- HoPd2Pb (P63/mmc, hexagonal): r²SCAN (remark: 4f moments left out) magnetization M 0.00 μB per atom
- NaGaGe (P4/nmm): r²SCAN magnetization M 0.00 μB per atom
- Ta2Sn (Pnma, orthorhombic): r²SCAN magnetization M 0.00 μB per atom
- BaGe2 (Cmcm): r²SCAN magnetization M 0.00 μB per atom
- Ba2Mg2SeS3 (Cm, monoclinic): r2SCAN+rVV10 magnetization M 0.00 μB per atom
- Sr2Ca3In2N3 (Cmmm, orthorhombic): r2SCAN+rVV10 (remark: the magnetic order is undecided) magnetization M 0.00 μB per atom
- GeSbTe (R-3m): rev-vdW-DF2 magnetization M 0.00 μB per atom
- NbS2Br2 (P-1, triclinic): r2SCAN+D4 magnetization M 0.00 μB per atom
- Hg2AlSBr2 (P-1, triclinic): r2SCAN+rVV10 magnetization M 0.00 μB per atom
- Na2Ti2As2H (I4/mmm, tetragonal): r2SCAN+rVV10 magnetization M 0.00 μB per atom
- Mg3Ga2As4 (C2): r2SCAN+rVV10 magnetization M 0.00 μB per atom
- tetragonal CsPb2Cl5 (I4/mcm): r2SCAN+rVV10 magnetization M 0.00 μB per atom
- Na2ZnSnO4 (P2/m, monoclinic): r²SCAN magnetization M 0.00 μB per atom
- KNaB2O4 (R3): r²SCAN magnetization M 0.00 μB per atom
- K2Ti5C3O4 (R-3m, rhombohedral): r²SCAN magnetization M 0.00 μB per atom
- Na4Pd3 (P6/mmm): r²SCAN magnetization M 0.00 μB per atom
- KSi2N3 (Cmc21, orthorhombic): HSE06 magnetization M 0.00 μB per atom
- chalcopyrite AgGaSe2: r²SCAN magnetization M 0.00 μB per atom
- BaIrGe3 (I4mm, tetragonal): r²SCAN magnetization M 0.00 μB per atom
- Ge3Te2Se (P3m1, trigonal): r²SCAN magnetization M 0.00 μB per atom
- CaYS2 (I41/amd, tetragonal): r²SCAN magnetization M 0.00 μB per atom
- Li2CdSiO4 (Pnma, orthorhombic): r²SCAN magnetization M 0.00 μB per atom
- LuTe3 (Cmcm): LDA magnetization M 0.00 μB per atom
- VO(PO4) (C2/m, monoclinic): r2SCAN+rVV10 magnetization M 0.00 μB per atom
- Na3LiTi2O6 (C2/m, monoclinic): r²SCAN magnetization M 0.00 μB per atom
- BaTmCuFeO5 (P4mm, tetragonal): r²SCAN (remark: 4f moments left out) magnetization M 0.00 μB per atom
- CoSeI (Pmmn, orthorhombic): r2SCAN+rVV10 (remark: the magnetic order is undecided) magnetization M 0.03 μB per atom
- Os2Rh (Cmcm, orthorhombic): r²SCAN magnetization M 0.00 μB per atom
- KNO3 (R3m, rhombohedral): HSE06 magnetization M 0.00 μB per atom
- PtPb4 (P4/nbm, tetragonal): r2SCAN+rVV10 magnetization M 0.00 μB per atom
- Nb2O5 (P1, triclinic): r²SCAN magnetization M 0.00 μB per atom
- Rb2LiAlH6 (P-3m1, trigonal): r2SCAN+rVV10 magnetization M 0.00 μB per atom